Computed values

* GeBi2Te4, isolated sheet, -0.8% uniaxial strain in its plane, at right angles to a shortest lattice vector: GGA-PBE electron affinity χ 4.19 eV
* FeCr2PtO6 (space group Cmmm): PBE+U largest atomic spin magnetic moment 4.280 Bohr magnetons